{"compound": "Cu(dmap)2 adsorbed on Al-terminated θ-CuAl2(001) precovered with 5.5 CH3 per nm²", "system": "1.83 nm² cell, dmap: 1-dimethylamino-2-propoxide", "method": "rev-vdW-DF2", "remark": "the surface itself rearranges; the layer rearranges into a higher form than its reference, and a lower one may exist", "shortest Cu–Al bond length between adsorbate and surface [Å]": 2.39, "shortest O–Al bond length between adsorbate and surface [Å]": 1.82, "maximum C–C bond distance in the adsorbate [Å]": 1.54, "Cu–O bond length in the adsorbate [Å]": 2.13, "largest C-O bond length inside the adsorbate [Å]": 1.46, "largest C-N bond length inside the adsorbate [Å]": 1.49}